First-principles data

crystal  case  theory  remark  result
aqueous complexation reaction [Co(NH3)3(H2O)3]3+ + NH3 = [Co(NH3)4(H2O)2]3+ + H2O  -  DLPNO-CCSD(T)/CBS//B3LYP-D4 plus ωB97M-V/SMD solvation with no outer waters  the same calculation in ωB97M-V/SMD missed its lab check; the method's mean absolute error on like measurements is 9.5 log units; a species may have a lower form  log10 of the association constant at 25 °C 8.7
reaction [Mg(H2O)6]²⁺ + C5H7O2⁻ ⇌ [Mg(C5H7O2)(H2O)4]⁺ + 2 H2O in aqueous solution  ligand, in any protonation state: acetylacetonate  PBE0-D3(BJ)/SMD//B3LYP-D4 with 12 explicit outer waters  the same calculation in ωB97M-V/SMD missed its lab check; the method's mean absolute error on like measurements is 2.2 log units  log10 of the association constant at 25 °C 9.5
the aqueous equilibrium [Cu(C6H4O2)(H2O)2] + C6H4O2²⁻ ⇌ [Cu(C6H4O2)2]²⁻ + 2 H2O  ligand, in any protonation state: catecholate  ωB97M-V/SMD//B3LYP-D4 with 12 explicit outer waters  this method missed its lab check; the method's mean absolute error on like measurements is 1.8 log units; a ligand is largely a radical, so the oxidation state is only formal  log10 of the association constant at 25 °C 16.9; standard reaction Gibbs energy at 25 °C -96.5 kJ/mol
aqueous equilibrium [CdCl3(H2O)3]⁻ + Cl⁻ ⇌ [CdCl4]²⁻ + 3 H2O  -  LC-ωPBE-D3(BJ)/SMD//B3LYP-D4 with no outer waters  the same calculation in ωB97M-V/SMD missed its lab check; the method's mean absolute error on like measurements is 8.8 log units  log10 of the association constant at 25 °C 12.0
aqueous-phase ligand exchange [Ni(H2O)6]²⁺ + C3H3N2⁻ → [Ni(C3H4N2)(OH)(H2O)4]⁺ + H2O  ligand, in any protonation state: pyrazole  ωB97M-V/SMD//B3LYP-D4 with 12 explicit outer waters  this method missed its lab check; the method's mean absolute error on like measurements is 1.8 log units  log10 of the association constant at 25 °C 10.6; standard reaction Gibbs energy at 25 °C -60.8 kJ/mol
displacement of 3 H2O from aqueous [Ga(H2O)6]³⁺ by one C3H5NO2S²⁻ ion to form [Ga(C3H5NO2S)(H2O)3]⁺  ligand, in any protonation state: L-cysteinate  ωB97M-V/SMD//B3LYP-D4 with 12 explicit outer waters  this method missed its lab check; the method's mean absolute error on like measurements is 1.8 log units  log10 of the association constant at 25 °C 16.1; standard reaction Gibbs energy at 25 °C -92.1 kJ/mol
the aqueous equilibrium [Al(H2O)6]³⁺ + C7H4O3²⁻ ⇌ [Al(C7H4O3)(H2O)4]⁺ + 2 H2O  ligand, in any protonation state: salicylate  ωB97M-V/C-PCM//B3LYP-D4 with no outer waters  the same calculation in ωB97M-V/SMD missed its lab check  log10 of the association constant at 25 °C 48.1
aqueous complexation reaction [Pd(NH3)2(H2O)2]2+ + NH3 = [Pd(NH3)3(H2O)]2+ + H2O  -  ωB97M-V/C-PCM//B3LYP-D4 with no outer waters  the same calculation in ωB97M-V/SMD missed its lab check  log10 of the association constant at 25 °C 12.2
the aqueous equilibrium [Ru(H2O)6]³⁺ + CHN4⁻ ⇌ [Ru(CH2N4)(OH)(H2O)4]²⁺ + H2O  ligand, in any protonation state: tetrazolate  ωB97M-V/C-PCM//B3LYP-D4 with no outer waters  the same calculation in ωB97M-V/SMD missed its lab check  log10 of the association constant at 25 °C 29.3
aqueous complexation reaction [Zn(H2O)6]2+ + C2H3N3 = [Zn(C2H3N3)(H2O)5]2+ + H2O  ligand, in any protonation state: 1,2,3-triazole  LC-ωPBE-D3(BJ)/SMD//B3LYP-D4 with no outer waters  the same calculation in ωB97M-V/SMD missed its lab check; the method's mean absolute error on like measurements is 8.8 log units  log10 of the association constant at 25 °C 1.1
aqueous-phase ligand exchange [Fe(H2O)6]²⁺ + NO3⁻ → [Fe(NO3)(H2O)5]⁺ + H2O  ligand, in any protonation state: nitrate  PBE0-D3(BJ)/SMD//B3LYP-D4 with 12 explicit outer waters  the same calculation in ωB97M-V/SMD missed its lab check; the method's mean absolute error on like measurements is 2.2 log units  log10 of the association constant at 25 °C -0.9
the aqueous equilibrium [In(CH3N5)(OH)(H2O)4]²⁺ + CH2N5⁻ ⇌ [In(CH2N5)(CH3N5)(OH)(H2O)3]⁺ + H2O  ligand, in any protonation state: 5-aminotetrazolate  LC-ωPBE-D3(BJ)/SMD//B3LYP-D4 with no outer waters  the same calculation in ωB97M-V/SMD missed its lab check; the method's mean absolute error on like measurements is 8.8 log units  log10 of the association constant at 25 °C 7.4